Computed values

When electrons in CsRb2PdF5 (P4/mbm) is calculated with r²SCAN + SOC (remark: The electrons are so heavy that they may hop rather than move in bands, which the calculation assumes), the thermoelectric power at 300 K and a carrier density of 1e+18 cm⁻³ is -798 uV/K, the thermoelectric power at 300 K and a carrier density of 1e+19 cm⁻³ is -600 uV/K, the thermoelectric power at 300 K and a carrier density of 1e+20 cm⁻³ is -401 uV/K and the thermoelectric power at 300 K and a carrier density of 1e+21 cm⁻³ is -195 uV/K. When holes in LaCO (C2/m) is calculated with HSE06 + SOC, the thermoelectric power at 300 K and a carrier density of 1e+18 cm⁻³ is 650 uV/K, the thermoelectric power at 300 K and a carrier density of 1e+19 cm⁻³ is 452 uV/K, the thermoelectric power at 300 K and a carrier density of 1e+20 cm⁻³ is 257 uV/K and the thermoelectric power at 300 K and a carrier density of 1e+21 cm⁻³ is 90 uV/K. When holes in CaGaSn (P63/mmc) is calculated with HSE06 + SOC, the thermoelectric power at 300 K and a carrier density of 1e+18 cm⁻³ is -12 uV/K, the thermoelectric power at 300 K and a carrier density of 1e+19 cm⁻³ is -12 uV/K, the thermoelectric power at 300 K and a carrier density of 1e+20 cm⁻³ is -7 uV/K and the thermoelectric power at 300 K and a carrier density of 1e+21 cm⁻³ is 9 uV/K. When electrons in La2BiO5 (P21/c) is calculated with r²SCAN + SOC (remark: The undoped crystal's own electrons and holes change the coefficient by 10 μV/K or more up to 10²⁰ per cm³ at 300 K, up to 10²⁰ at 600 K and up to 10²¹ at 900 K, and the second set's often at heavier doping and lower temperature too. Those values hang on the gap, and on giving electrons and holes the same relaxation time. r2SCAN usually makes a gap too narrow. HSE06 gives these bands a gap of 0.11 eV), the thermoelectric power at 300 K and a carrier density of 1e+18 cm⁻³ is -11 uV/K, the thermoelectric power at 300 K and a carrier density of 1e+19 cm⁻³ is -36 uV/K, the thermoelectric power at 300 K and a carrier density of 1e+20 cm⁻³ is -133 uV/K and the thermoelectric power at 300 K and a carrier density of 1e+21 cm⁻³ is -45 uV/K. When electrons in NaGaCr2O8 (C2/m) is calculated with r²SCAN + SOC, the thermoelectric power at 300 K and a carrier density of 1e+18 cm⁻³ is -684 uV/K, the thermoelectric power at 300 K and a carrier density of 1e+19 cm⁻³ is -486 uV/K, the thermoelectric power at 300 K and a carrier density of 1e+20 cm⁻³ is -290 uV/K and the thermoelectric power at 300 K and a carrier density of 1e+21 cm⁻³ is -117 uV/K. We ran HSE06 + SOC on electrons in AsSeS (C2/m) and found that its thermoelectric power at 300 K and a carrier density of 1e+18 cm⁻³ is -416 uV/K, its thermoelectric power at 300 K and a carrier density of 1e+19 cm⁻³ is -225 uV/K, its thermoelectric power at 300 K and a carrier density of 1e+20 cm⁻³ is -79 uV/K and its thermoelectric power at 300 K and a carrier density of 1e+21 cm⁻³ is -30 uV/K. We ran HSE06 + SOC on electrons in CaAgAsO4 (Cmcm) and found that its thermoelectric power at 300 K and a carrier density of 1e+18 cm⁻³ is -372 uV/K, its thermoelectric power at 300 K and a carrier density of 1e+19 cm⁻³ is -185 uV/K and its thermoelectric power at 300 K and a carrier density of 1e+20 cm⁻³ is -55 uV/K. When electrons in AlPS4 (I222) is calculated with HSE06 + SOC, the thermoelectric power at 300 K and a carrier density of 1e+18 cm⁻³ is -516 uV/K, the thermoelectric power at 300 K and a carrier density of 1e+19 cm⁻³ is -320 uV/K, the thermoelectric power at 300 K and a carrier density of 1e+20 cm⁻³ is -139 uV/K and the thermoelectric power at 300 K and a carrier density of 1e+21 cm⁻³ is -36 uV/K.